{"compound": "InGaZnO₄ (amorphous, low density, 5.24 g/cm³)", "system": "O atom (bonded to 2 In and 1 Zn; 3.45 Å from the defect) at an O vacancy holding one H (charge -1; as H on metal; the missing O was bonded to 1 In, 1 Ga and 1 Zn; nearest metals In at 1.5 Å, Ga at 1.7 Å, Zn at 1.9 Å, Zn at 3.4 Å and Zn at 3.4 Å)", "method": "LAK on r2SCAN geometries", "remark": "such values missed their lab check; a learned potential made the glass; metals trap two of the electrons, and in HSE06 such forms are almost never as stable as charge +1; the sign means little, as η is near 1", "¹⁷O quadrupolar coupling constant C_Q [MHz]": 4.86}
{"compound": "amorphous indium gallium zinc oxide with an atomic ratio of In:Ga:Zn = 4:2:3", "system": "O atom (bonded to 2 In, 1 Ga and 1 Zn at 1.88 to 2.24 Å), defect-free, quenched sample 6", "method": "r2SCAN meta-GGA", "remark": "such values missed their lab check; a learned potential made the glass", "¹⁷O quadrupolar coupling constant C_Q [MHz]": 2.55, "EFG tensor asymmetry": 0.79}
{"compound": "amorphous indium gallium zinc oxide with an atomic ratio of In:Ga:Zn = 3:2:1", "system": "O atom (neighbours Ga at 1.92 Å (which has 3 O), In at 2.13 Å (6 O), In at 2.16 Å (5 O); 3.0 Å from the defect) at an O vacancy (charge 0; the missing O was bonded to 3 In and 1 Ga; nearest metals Ga at 1.4 Å, In at 1.8 Å, In at 2.3 Å, In at 2.9 Å and Ga at 3.7 Å)", "method": "r2SCAN meta-GGA", "remark": "such values missed their lab check; a learned potential made the glass; the structure isn't a minimum in HSE06", "¹⁷O quadrupolar coupling constant C_Q [MHz]": 2.66, "EFG tensor asymmetry": 0.73}
{"compound": "amorphous indium gallium zinc oxide with an atomic ratio of In:Ga:Zn = 3:1:2", "system": "O atom (bonded to 2 In, 1 Ga and 1 Zn; 2.88 Å from the defect) at interstitial H (charge -1; as H on metal; nearest metals In at 1.8 Å, Zn at 1.8 Å, In at 2.8 Å, Zn at 2.8 Å and Zn at 3.0 Å)", "method": "HSE06 on r2SCAN geometries", "remark": "such values missed their lab check; a learned potential made the glass; usually not the lowest form at this charge; includes a lasting rearrangement of the glass", "¹⁷O quadrupolar coupling constant C_Q [MHz]": 3.57}